HSE12s predicts that Sr3RhN3 (No. 176) has a near-Fermi-level density of states (DOS, window half-width ≈ 0.4 eV) of 0.130 states/eV per atom.

r2SCAN+rVV10 gives SiSb2Te4 (No. 166) (remark: doubtful: the gap is so narrow that the bands may be inverted) a hole effective mass (harmonic mean over directions) of 0.053 m0.

optB86b-vdW gives vanadium on the silicon site in hexagonal WSi2 (No. 180) (1 out of 18) (remark: doubtful: the moment doesn't fit the electron count, so bands are partly filled on this k-mesh) a total magnetization of the cell of 0.815 μB and a maximum atom-resolved spin moment of 0.631 μB.

PET-MAD-S 1.6 (machine-learned potential) gives a neutral germanium-site vacancy in Mo2Ru3Si3Ge2 (No. 10) (30-atom cell, chemical potentials of the pure elements) an E_f of 1.62 eV.

r2SCAN+rVV10 gives Nb2Sn2Te5SSe2 (Cm) a ρ of 6.033 g/cm^3, a ⟨dNN⟩ of 2.680 angstrom, a unit cell dimension a of 12.81 angstrom, a lattice parameter b of 7.468 angstrom, a c lattice constant of 9.550 angstrom and a cell angle beta (conventional cell) of 131.1 deg.

HSE gives a neutral palladium-site vacancy in Pd4Ni5 (No. 139) (periodic cell with 27 atoms) (remark: doubtful: the cells may be in different spin or electronic states, so their differences needn't come from the stated change) a near-Fermi-level density of states (DOS, window half-width ≈ 0.4 eV) of 0.319 states/eV per atom, a near-EF spin polarization of -34.32 %, a total magnetization of the cell of 17.56 μB and a maximum atom-resolved spin moment of 1.337 μB.

r²SCAN predicts that Pd substituting for Pt in Ba6PtAs2 (P-1) (1 in 4) has a unit cell dimension a of 4.719 angstrom, a lattice parameter b of 9.655 angstrom, a c lattice constant of 10.74 angstrom, a mean distance between the dopant and its 6 nearest neighbours of 3.220 angstrom and a ΔV/V (per-atom volumes) of 0.248 %.

r²SCAN predicts that a neutral Lu interstitial in LuF3 (Pm-3m) (32-atom cell) has a total magnetization of the cell of 1 μB.

HSE gives a neutral C-on-Ge antisite (next to 2 C) in Ge2Si3C5 (Imm2) (50-atom cell, from the pure elements) (remark: doubtful: it includes the strain energy of another functional's geometry) an E_f of 0.22 eV.

HSE gives Sn substituting for Ti (next to 3 C) in Ti5Al2C2N (R-3m) (1 in 20) a substitution energy E_sub of 4.56 eV.

GGA-PBEsol predicts that the (100) face of NbMo (No. 129) (thickness t = 6.8 Å) has an E_surf of 2.90 J/m2.

vdW-DF2 predicts that the (101) face of Nb4AlB (No. 124) (thickness t = 3.9 Å) (remark: doubtful: it includes the strain energy of another functional's geometry) has an E_surf of 2.00 J/m2.